DFT results

With ωB97X-D3(BJ), we obtain for gaseous BiPh2⁺ (singlet, cation of: diphenylbismuth) a Bi–C distance (center to ligand) of 2.147 Å and a θ_C-Bi-C of 101 degrees.
With PBE0-D3(BJ), we obtain for gaseous BiPhCl2 a d(Bi-C), centre to ligand of 2.223 Å, a d(Bi-Cl), centre to ligand of 2.444 Å, a q(Bi) of the central atom, IAO of 1.02 e and a net Bader charge on the Bi center of 1.38 e.